Calculated properties

According to r2SCAN, the (100) surface plane of Ba$_{5}$ZrN$_{4}$F$_{2}$ (Amm2) (Ba$_{2}$N-terminated, with ZrN$_{2}$ beneath, from the bulk band edges) (remark: The ionisation energy lies outside the usual range, so it may be wrong) has an E$_{vac}$ − E$_{CBM}$ of 0.5 eV.
According to r2SCAN, the (11-20) surface of AuAlS2 (P63/mmc) (ending in AuAlS2 over AuAlS2, from the bulk band edges) has an E$_{vac}$ − E$_{CBM}$ of 4.3 eV.
According to HSE06, the (100) surface of Ti2Fe2RhIrAl2 (P-4m2) (ending in TiFeRhAl over TiFeIrAl, from the bulk band edges) has an E$_{vac}$ − E$_{CBM}$ of 3.3 eV.
According to HSE06, the (01-1) surface plane of La$_{5}$Gd$_{3}$O$_{12}$ (P1) (LaO$_{2}$-terminated, with LaGdO$_{2}$ and O beneath, from the bulk band edges) has an E$_{vac}$ − E$_{CBM}$ of 0.1 eV.
At the r2SCAN level, the (010) surface of FeMo3S4 (P-1) (ending in FeS over S, from the bulk band edges) shows an E$_{vac}$ − E$_{CBM}$ of 4.6 eV.
At the r2SCAN+rVV10 level, the (0001) surface plane of PbBi$_{4}$Te$_{7}$ (P-3m1) (Te-terminated, with Bi, Te and Pb beneath, from the bulk band edges) shows an E$_{vac}$ − E$_{CBM}$ of 4.5 eV.
According to HSE06, the (-112) surface plane of Y$_{11}$Nb$_{3}$O$_{24}$ (P1) (O-terminated, with 3 O beneath, from the bulk band edges) has an E$_{vac}$ − E$_{CBM}$ of 2.4 eV.
According to r2SCAN+U, the (01-12) surface plane of BiCr$_{3}$(BO$_{3}$)$_{4}$ (R32) (O-terminated, with BiBO (out of BiCrB$_{2}$O$_{2}$) and O beneath, from the bulk band edges) has an E$_{vac}$ − E$_{CBM}$ of 2.4 eV.